Relaxed structures from a DFT study of C on Si's site near the interface of SiO2 on the polar faces of 4H-SiC (model 3)

They can include metastable forms and reference structures, such as a clean host or a free molecule. Learned potentials proposed many of the starting structures, and made any amorphous part.

A periodic cell (C183H16O124Si237), relaxed in HSE06:
560
Lattice="10.6704 11.089 0 -11.524 11.089 0 -0.2774 0.1456 26.3739" pbc="T T T"
C 4.078 4.447 0.631
C -7.85 7.55 0.602
C 3.27 7.46 0.596
C 3.689 15.608 0.607
C 5.509 9.634 0.696
C -5.642 9.68 0.694
C -0.393 11.136 0.75
C -3.497 11.887 0.67
C 7.624 11.87 0.696
C -6.506 12.618 0.74
C 4.606 12.616 0.706
C 1.528 13.271 0.747
C -1.398 14.105 0.736
C -4.405 14.851 0.699
C 6.709 14.86 0.682
C -0.973 3.005 0.765
C 1.153 5.161 0.77
C -1.809 5.963 0.807
C -4.797 6.727 0.766
C 6.3 6.698 0.781
C 0.328 8.151 0.799
C -2.604 8.98 0.825
C 8.535 8.999 0.829
C 2.409 10.404 0.83
C 0.723 16.319 0.751
C -2.233 17.061 0.796
C -0.103 19.27 0.817
C -11.347 11.19 0.913
C -9.608 13.084 0.917
C -8.83 10.552 0.981
Si 3.285 13.85 1.234
Si -1.302 1.264 1.327
Si -2.252 4.241 1.339
Si 2.853 5.716 1.284
Si 5.003 7.93 1.319
Si -6.102 7.964 1.306
Si -6.964 10.921 1.343
Si 4.185 10.882 1.284
Si -1.756 12.354 1.28
Si -4.795 13.116 1.328
Si 6.317 13.119 1.319
Si -7.837 13.792 1.309
Si 0.298 14.591 1.341
Si -2.684 15.334 1.329
Si -5.699 16.055 1.324
Si 5.418 16.082 1.306
Si 2.427 16.861 1.27
Si 0.719 3.438 1.402
Si -0.107 6.428 1.38
Si -3.077 7.206 1.361
Si 2.025 8.647 1.373
Si -0.877 9.436 1.411
Si -3.945 10.195 1.367
Si 7.178 10.18 1.381
Si -0.538 17.551 1.378
Si -3.497 18.298 1.357
Si 1.566 19.803 1.417
Si -1.274 20.553 1.454
C -9.91 11.628 1.602
Si 1.197 11.63 1.621
C -2.249 4.237 3.229
C 2.878 5.726 3.191
C -3.087 7.216 3.241
C -6.093 7.947 3.201
C 5.003 7.937 3.21
C -3.936 10.165 3.24
C 7.162 10.159 3.249
C -6.926 10.891 3.23
C 4.165 10.886 3.198
C -9.911 11.635 3.167
C -1.797 12.365 3.201
C 9.291 12.366 3.225
C -4.798 13.11 3.212
C 6.298 13.112 3.206
C -7.798 13.853 3.204
C 3.292 13.854 3.162
C 0.317 14.589 3.231
C -2.674 15.327 3.22
C -5.674 16.065 3.209
C 5.428 16.073 3.195
C 2.453 16.827 3.18
C -3.511 18.305 3.239
C 0.736 3.503 3.269
C -0.102 6.454 3.261
C 2.037 8.663 3.26
C -0.923 9.424 3.286
C -0.53 17.548 3.259
C 1.608 19.751 3.283
C -1.354 20.51 3.31
C 1.185 11.631 3.411
Si 2.453 4.002 3.847
Si -3.527 5.476 3.843
Si 4.576 6.213 3.842
Si -4.379 8.435 3.85
Si 5.87 11.387 3.848
Si -8.213 12.129 3.846
Si -3.086 13.598 3.84
Si 8.007 13.601 3.849
Si -6.088 14.342 3.838
Si 5.005 14.347 3.818
Si 2.029 15.094 3.825
Si -3.954 16.564 3.841
Si 4.153 17.309 3.831
Si 0.327 1.77 3.863
Si -0.541 4.736 3.877
Si 1.606 6.942 3.876
Si -1.375 7.695 3.882
Si 6.718 8.43 3.855
Si -7.358 9.169 3.871
Si 3.738 9.168 3.864
Si -10.325 9.917 3.899
Si 0.765 9.884 3.944
Si -2.221 10.652 3.871
Si 8.873 10.651 3.884
Si -5.224 11.389 3.86
Si 2.915 12.139 3.882
Si -0.117 12.882 3.905
Si -0.963 15.825 3.862
Si 1.177 18.034 3.879
Si -1.801 18.782 3.89
C 2.46 4.003 5.74
C -3.524 5.476 5.736
C 4.583 6.215 5.735
C -4.379 8.429 5.742
C 6.718 8.426 5.745
C -5.225 11.384 5.747
C 5.871 11.383 5.74
C -8.22 12.127 5.742
C -3.088 13.601 5.737
C 8.008 13.602 5.741
C -6.083 14.342 5.73
C 5.013 14.346 5.717
C 2.034 15.091 5.728
C -3.949 16.564 5.735
C 4.157 17.307 5.726
C 0.332 1.77 5.755
C -0.53 4.739 5.764
C 1.608 6.951 5.766
C -1.379 7.694 5.77
C -7.358 9.171 5.758
C 3.736 9.173 5.757
C -10.334 9.922 5.785
C 0.759 9.901 5.816
C -2.231 10.647 5.762
C 8.862 10.646 5.768
C 2.901 12.135 5.768
C -0.107 12.877 5.783
C -0.954 15.828 5.754
C 1.18 18.041 5.766
C -1.806 18.783 5.775
Si 6.295 13.111 6.348
Si 5.436 16.073 6.346
Si 0.756 3.505 6.373
Si -2.238 4.243 6.36
Si 2.885 5.721 6.379
Si -0.098 6.464 6.391
Si -3.092 7.201 6.366
Si -6.085 7.936 6.369
Si 5.011 7.935 6.372
Si 2.039 8.669 6.41
Si -0.955 9.415 6.41
Si -3.943 10.149 6.37
Si 7.152 10.147 6.371
Si -6.935 10.896 6.37
Si 4.169 10.894 6.381
Si -9.916 11.641 6.402
Si 1.183 11.642 6.401
Si -1.811 12.373 6.381
Si 9.291 12.371 6.371
Si -4.8 13.11 6.353
Si -7.79 13.856 6.358
Si 3.313 13.864 6.365
Si 0.33 14.603 6.381
Si -2.662 15.332 6.356
Si -5.661 16.071 6.352
Si 2.458 16.811 6.373
Si -0.524 17.553 6.39
Si -3.518 18.288 6.369
Si 1.609 19.765 6.395
Si -1.377 20.508 6.398
C -2.227 4.248 8.238
C -3.084 7.203 8.247
C 9.293 12.369 8.247
C -4.802 13.107 8.232
C 6.293 13.107 8.229
C -7.792 13.856 8.241
C 3.306 13.861 8.245
C -2.652 15.337 8.235
C -5.662 16.074 8.235
C 5.434 16.074 8.231
C -3.511 18.291 8.249
C 0.76 3.508 8.264
C 2.882 5.723 8.266
C -0.09 6.475 8.278
C -6.088 7.933 8.255
C 5.008 7.933 8.259
C 2.035 8.674 8.298
C -0.952 9.419 8.299
C -3.94 10.139 8.255
C 7.156 10.139 8.255
C -6.938 10.894 8.253
C 4.162 10.891 8.261
C -9.92 11.643 8.292
C 1.179 11.643 8.294
C -1.807 12.368 8.255
C 0.336 14.602 8.27
C 2.455 16.813 8.261
C -0.517 17.563 8.277
C 1.604 19.767 8.286
C -1.375 20.509 8.291
Si -3.942 3.752 8.829
Si -4.367 14.841 8.831
Si 2.04 2.281 8.912
Si -0.951 3.002 8.867
Si 4.151 4.485 8.881
Si 1.179 5.236 8.906
Si -1.798 5.979 8.877
Si -4.789 6.712 8.861
Si 6.308 6.712 8.864
Si 3.306 7.437 8.921
Si 0.33 8.196 8.944
Si -2.653 8.914 8.916
Si -5.654 9.658 8.874
Si 5.445 9.657 8.882
Si -8.641 10.402 8.908
Si 2.458 10.402 8.915
Si -0.534 11.146 8.927
Si 10.563 11.146 8.923
Si -3.514 11.87 8.857
Si 7.584 11.871 8.853
Si -6.521 12.624 8.864
Si 4.576 12.625 8.867
Si 1.614 13.371 8.915
Si -1.376 14.091 8.869
Si 3.725 15.578 8.882
Si 0.754 16.328 8.908
Si -2.224 17.067 8.877
Si 2.877 18.529 8.912
Si -0.097 19.285 8.938
Si -3.078 20.004 8.913
C -0.948 2.991 10.745
C -3.936 3.754 10.69
C -4.779 6.715 10.736
C -3.52 11.858 10.726
C 7.577 11.858 10.724
C -6.531 12.623 10.746
C 4.566 12.624 10.748
C -1.375 14.081 10.746
C -4.361 14.844 10.692
C -5.206 17.805 10.739
C -0.115 0.066 10.832
C 4.144 4.488 10.772
C 1.175 5.241 10.805
C -1.778 5.984 10.759
C 3.298 7.433 10.829
C -2.641 8.904 10.827
C 5.443 9.65 10.765
C -5.656 9.651 10.758
C -8.643 10.406 10.801
C 2.456 10.407 10.808
C -0.54 11.155 10.836
C -9.479 13.378 10.819
C 1.619 13.379 10.822
C 3.717 15.578 10.773
C 0.749 16.332 10.805
C -2.205 17.073 10.759
C 2.87 18.523 10.821
C -3.067 19.994 10.825
C 0.337 8.211 10.862
C -0.09 19.3 10.857
Si -2.216 4.247 11.298
Si -5.224 4.986 11.292
Si -4.803 13.11 11.269
Si 6.295 13.11 11.27
Si -2.643 15.336 11.3
Si -5.651 16.075 11.294
Si 0.738 3.517 11.402
Si -3.074 7.158 11.426
Si -6.075 7.92 11.376
Si 5.023 7.919 11.383
Si -3.943 10.138 11.374
Si 7.155 10.139 11.377
Si -6.927 10.892 11.379
Si 4.173 10.893 11.387
Si -9.918 11.65 11.428
Si 1.18 11.65 11.432
Si -1.858 12.383 11.419
Si 9.239 12.383 11.417
Si 0.312 14.607 11.404
Si -3.5 18.248 11.427
Si 2.871 5.702 11.468
Si -0.086 6.479 11.456
Si -9.048 8.699 11.483
Si 2.05 8.699 11.489
Si -0.948 9.439 11.509
Si -7.764 13.868 11.46
Si 3.334 13.869 11.462
Si 2.444 16.793 11.466
Si -0.513 17.569 11.456
Si -1.374 20.528 11.506
C -2.187 4.26 13.118
C -5.241 4.992 13.105
C -4.808 13.089 13.077
C 6.29 13.089 13.078
C -2.614 15.349 13.121
C -5.669 16.081 13.107
C -6.068 7.885 13.248
C -3.957 10.113 13.247
C 0.709 3.525 13.281
C -3.069 7.109 13.349
C 5.029 7.884 13.256
C 7.143 10.113 13.251
C -6.908 10.886 13.261
C 4.195 10.889 13.271
C -9.918 11.685 13.309
C 1.18 11.686 13.315
C -1.914 12.397 13.343
C 9.183 12.396 13.342
C 0.282 14.615 13.283
C 2.864 5.681 13.427
C -0.06 6.495 13.375
C -9.014 8.729 13.418
C 2.083 8.729 13.424
C -7.728 13.876 13.437
C 3.37 13.877 13.44
C 2.438 16.771 13.423
C -0.487 17.583 13.375
C -3.495 18.199 13.35
C -0.942 9.467 13.469
C -1.367 20.555 13.465
Si 0.239 1.803 13.828
Si -2.815 2.661 13.841
Si -4.356 8.355 13.825
Si 6.743 8.355 13.828
Si -5.201 11.425 13.753
Si 5.904 11.429 13.766
Si -0.189 12.893 13.83
Si -3.243 13.749 13.841
Si 4.207 17.233 13.845
Si -0.583 4.768 13.877
Si -3.56 5.269 13.86
Si 4.633 6.142 13.852
Si -7.239 9.165 13.949
Si -8.163 12.118 13.904
Si 2.935 12.119 13.91
Si -5.875 14.394 13.87
Si 5.224 14.396 13.87
Si -1.011 15.858 13.882
Si -3.988 16.357 13.862
Si 2.388 3.919 14.028
Si 1.651 7.003 14.03
Si -1.383 7.689 14.001
Si 3.86 9.166 13.955
Si -2.321 10.668 13.984
Si 8.78 10.666 13.985
Si 1.963 15.009 14.027
Si 1.225 18.093 14.025
Si -1.809 18.779 14.001
Si -10.288 10.001 14.055
Si 0.808 10.002 14.059
C -3.934 3.736 15.082
C -4.363 14.823 15.083
O 0.09 1.875 15.438
O -4.385 8.253 15.448
O -5.083 11.642 15.368
O 6.045 11.659 15.381
O -0.338 12.97 15.441
O -0.888 4.843 15.508
O -6.242 5.941 15.454
O 4.857 5.933 15.463
H -1.403 7.659 15.483
O 6.714 8.251 15.452
O -8.103 11.939 15.526
O 2.996 11.935 15.533
O -1.315 15.933 15.515
H -1.829 18.751 15.483
O -6.861 9.139 15.578
O 4.239 9.145 15.584
O -2.645 10.687 15.617
O 8.467 10.676 15.619
O 2.047 3.641 15.658
O 1.772 7.204 15.668
O -10.081 10.254 15.699
O 1.013 10.256 15.704
O 1.624 14.733 15.658
O 1.346 18.296 15.662
H -3.931 3.73 16.166
H -4.359 14.816 16.167
Si -3.996 11.103 16.431
Si 7.125 11.099 16.445
Si 1.01 2.656 16.503
Si -5.539 8.739 16.471
Si 5.561 8.741 16.475
Si 0.588 13.749 16.503
Si -9.126 11.267 16.579
Si 1.968 11.267 16.585
Si 4.288 17.132 17.049
Si -0.582 4.894 17.093
Si 4.717 6.044 17.058
Si -1.002 15.984 17.1
Si 1.867 6.764 17.223
Si 1.444 17.859 17.216
O -4.795 9.946 17.256
O 6.308 9.946 17.259
O -9.822 12.545 17.318
O 1.276 12.55 17.319
O -3.642 12.297 17.438
O 0.001 3.438 17.494
O 0.596 5.876 17.493
O 3.183 5.886 17.479
O -5.869 7.523 17.484
O 5.226 7.528 17.486
O 7.515 12.261 17.478
O -0.413 14.532 17.501
O 0.171 16.975 17.491
O 2.756 16.975 17.472
O -8.372 10.545 17.798
O 2.706 10.548 17.814
O -6.011 15.946 17.789
O 5.076 15.931 17.764
O -1.766 5.507 18.018
O -2.176 16.579 18.048
O 1.828 7.853 18.419
O 1.413 18.949 18.41
Si -3.926 12.746 18.94
Si 7.196 12.746 18.964
O 6.611 14.25 18.976
O -4.466 14.266 19.008
Si -5.775 15.197 19.199
Si 5.301 15.176 19.171
Si -1.47 6.28 19.441
O -0.582 7.653 19.431
Si -8.494 10.539 19.411
Si 2.571 10.547 19.427
O -0.993 18.748 19.422
Si -1.893 17.384 19.455
O -7.033 14.279 19.639
O 4.045 14.253 19.606
Si 0.917 8.22 19.721
O -5.013 11.78 19.667
O 6.127 11.764 19.695
O -2.525 12.622 19.741
Si 0.504 19.319 19.712
O -9.917 9.839 19.828
O 1.157 9.83 19.839
O 8.578 12.711 19.809
O -7.245 9.619 19.903
O 3.826 9.642 19.924
O -2.92 6.688 20.007
O -8.432 12.034 20.046
O -3.348 17.833 19.966
O 2.622 12.042 20.067
O -5.11 5.211 20.296
O -5.503 16.325 20.32
O -0.684 5.183 20.351
O -1.149 16.317 20.433
O -5.217 7.854 20.538
O 5.87 7.891 20.483
Si -4.323 6.532 20.78
Si -7.664 13.276 20.755
Si 3.42 13.281 20.751
Si -4.74 17.68 20.756
Si -6.309 8.942 21.035
Si 4.774 8.948 21.032
O 1.373 7.624 21.17
O 0.948 18.729 21.164
Si -5.24 11.7 21.28
Si 5.859 11.696 21.302
Si -2.438 12.697 21.346
Si 8.623 12.814 21.416
O -5.496 10.169 21.731
O -6.489 12.638 21.671
O 4.601 12.639 21.656
O -8.605 14.135 21.741
O 2.51 14.175 21.739
O -1.718 3.237 21.838
Si -0.746 4.522 21.82
O 5.581 10.167 21.752
O -1.972 14.163 21.76
Si -1.165 15.543 21.848
O -3.91 12.334 21.946
O 3.823 8.124 22.034
O -1.427 11.615 21.974
O 7.177 12.334 21.994
O 2.795 5.688 22.094
O -7.284 8.172 22.055
O 9.716 11.826 22.07
O 2.391 16.826 22.11
Si 2.483 7.268 22.295
O -4.389 17.529 22.329
Si 2.049 18.399 22.305
O 0.688 4.137 22.423
O -3.994 6.299 22.352
O 0.294 15.284 22.458
Si 2.288 4.244 22.615
Si 1.896 15.375 22.624
O -1.425 5.622 22.775
O -1.978 16.446 22.886
O -2.29 9.522 23.286
O 8.763 9.713 23.305
Si -2.851 5.936 23.425
Si -1.599 10.98 23.441
Si -3.311 17.108 23.443
Si 9.513 11.135 23.509
O 2.054 7.571 23.865
O 1.581 18.734 23.858
O -0.135 11.039 24.119
O 2.673 4.157 24.2
O -11.232 11.09 24.218
O 2.321 15.295 24.201
O -2.76 18.403 24.222
O -3.236 4.758 24.436
O -2.591 7.201 24.372
O -2.547 11.812 24.435
Si -3.397 19.844 24.442
O -4.67 8.74 24.536
Si -3.063 8.713 24.453
O 8.596 12.002 24.509
O 6.53 8.574 24.594
O 4.893 15.348 24.613
O -3.973 16.186 24.565
O 4.025 9.03 24.698
O -7.169 9.173 24.692
O 6.007 11.034 24.686
O -5.224 11.218 24.709
O 6.554 13.459 24.713
O -4.212 13.608 24.669
O -6.311 15.057 24.668
O 4.083 6.323 24.787
O 3.618 17.551 24.787
Si 3.881 4.743 25.133
Si 3.2 7.672 25.062
Si -7.954 7.791 25.063
Si 3.499 15.963 25.116
Si 5.429 9.618 25.225
Si -5.759 9.761 25.21
Si -3.938 12.117 25.189
Si 7.148 12.071 25.225
Si -4.799 14.981 25.226
Si 6.336 14.956 25.2
Si 0.392 11.482 25.57
Si -10.701 11.513 25.675
O 0.933 13.053 25.722
O -2.53 9.371 25.818
O 8.614 9.43 25.823
O 1.742 10.552 25.796
O 1.372 1.97 25.864
O -9.363 10.602 25.93
H -1.195 3.167 26.043
H 0.82 5.29 26.046
H -5.052 6.878 26.045
H -6.804 12.744 26.018
H 4.341 12.743 25.982
H -1.644 14.274 26.012
H 0.388 16.46 26.028
H -2.058 6.123 26.092
H 6.044 6.838 26.061
H 0.048 8.31 26.076
H -2.476 17.227 26.081
H -0.378 19.447 26.096
